DFT results

## Ti-Cu-Al compound Ti2CuAl (P4/mmm)
PET-OMAD-S (machine-learned potential) results
VRH shear modulus G: 45.88 GPa
Young's modulus (Voigt–Reuss–Hill average): 121.1 GPa
second-order elastic constant C11: 140.8 GPa
second-order elastic constant C12: 81.34 GPa
second-order elastic constant C13: 104.8 GPa
second-order elastic constant C33: 158.0 GPa

## hafnium zirconium selenide (Hf2ZrSe6) (P-3m1)
PBE+D3(BJ) results
second-order elastic constant C33: 46.10 GPa
second-order elastic constant C44: 14.44 GPa